β-Si3N4(0001) surface with 6.0 NH2/nm² and 6.0 NH/nm², reaction N-H* + SiH2Cl2 → N-SiHCl2* + H2 (first ligand exchange), simulation box cross-sectional area: 1.50 nm2; transition-state theory on RPBE//r2SCAN+rVV10 (remark: r2SCAN+rVV10 missed its lab check on barriers; other bonds change too); log10 of the number of barrier crossings per second per free site from the gas at 1 Torr and 100 °C: -20.5; log10 of the number of barrier crossings per second per free site from the gas at 1 Torr and 200 °C: -16.1; log10 of the number of barrier crossings per second per free site from the gas at 1 Torr and 300 °C: -13.2; log10 of the number of barrier crossings per second per free site from the gas at 1 Torr and 400 °C: -11.2